Simulation summary

crystal	method	remark	electronic permittivity of the film along the normal
monoclinic La2Si2O7(011) (distorted by relaxation)/fcc Pd(110) stack	r²SCAN+rVV10	this method missed its lab check	3.26
rhombohedral LaAlO3(01-12)/fcc Pt(100) stack	r²SCAN+rVV10	this method missed its lab check	4.44
tetragonal MgF2(110)/graphene stack	r²SCAN+rVV10	this method missed its lab check	1.96
cubic BaF2(110)/orthorhombic perovskite SrRuO3(100) stack	r²SCAN+rVV10	this method missed its lab check	2.30
monoclinic Al2O3(100)/face-centered cubic Ag(100) stack	r²SCAN+rVV10	this method missed its lab check	3.02
P42/nmc ZrO2(001) on Pnma SrRuO3(101)	r²SCAN+rVV10	this method missed its lab check	4.70
Fm-3m BaF2(110) on monolayer HfS2	r²SCAN+rVV10	this method missed its lab check	2.30
orthorhombic Si2N2O(110)/tetragonal WSi2(001) stack	r²SCAN+rVV10	this method missed its lab check	3.20
tetragonal LaOF(001)/cubic TaN(100) stack	r²SCAN+rVV10	this method missed its lab check	3.15
perovskite LaLuO3(100)/cubic Fe(110) stack	r²SCAN+rVV10	this method missed its lab check	4.44
Pnma LaScO3(001) on Fm-3m Ni(110)	r²SCAN+rVV10	this method missed its lab check	4.73
cubic HfO2(110) (distorted by relaxation)/face-centered cubic Ag(110) stack	r²SCAN+rVV10	this method missed its lab check	4.68
R-3m YOF(0001) on monolayer MoS2	r²SCAN+rVV10	this method missed its lab check	3.11
orthorhombic SrZrO3(010)/fcc Cu(100) stack	r²SCAN+rVV10	this method missed its lab check	4.25
tetragonal Zr3GeO8(101)/tetragonal TiAl(101) stack	r²SCAN+rVV10	carriers leaked into the film; this method missed its lab check	4.88
cubic BaF2(111)/α-W(111) stack	r²SCAN+rVV10	this method missed its lab check	2.30
zircon-type ZrSiO4(110)/bcc Nb(110) stack	r²SCAN+rVV10	this method missed its lab check	3.83
orthorhombic SrZrO3(010)/cubic Ir(100) stack	r²SCAN+rVV10	this method missed its lab check	4.25
P4/nmm LaOBr(001) on P-6m2 WC(10-10)	r²SCAN+rVV10	this method missed its lab check	4.27
orthorhombic CaZrO3(100)/single-layer WS2 stack	r²SCAN+rVV10	this method missed its lab check	4.32
tetragonal LaOBr(001)/cubic NiAl(110) stack	r²SCAN+rVV10	this method missed its lab check	4.27
Pn-3m SiC2N4(111), distorted by relaxation, on P63/mmc Ru(0001)	r²SCAN+rVV10	this method missed its lab check	2.41
hexagonal BN(0001)/single-layer ZrS2 stack	r²SCAN+rVV10	this method missed its lab check	2.72
cubic BaF2(111)/fcc Cu(111) stack	r²SCAN+rVV10	this method missed its lab check	2.30
epitaxial BaO/Si(001) stack, with 6 added O atoms	r²SCAN+rVV10	not checked against measurements	3.94
tetragonal MgF2(110)/cubic CoSi2(110) stack	r²SCAN+rVV10	this method missed its lab check	1.96
R-3c LaAlO3(10-14), distorted by relaxation, on Fm-3m Al(110)	r²SCAN+rVV10	this method missed its lab check	4.40
cubic CaF2(111)/hexagonal Ti(0001) stack	r²SCAN+rVV10	this method missed its lab check	2.21
rhombohedral AlF3(01-12)/cubic TaN(100) stack	r²SCAN+rVV10	this method missed its lab check	1.98
Fm-3m SrF2(110) on Fm-3m Al(110)	r²SCAN+rVV10	this method missed its lab check	2.18
P42/mnm MgF2(100) on Fm-3m TiC(100)	r²SCAN+rVV10	this method missed its lab check	1.96
orthorhombic CaZrO3(100)/fcc Rh(100) stack	r²SCAN+rVV10	this method missed its lab check	4.32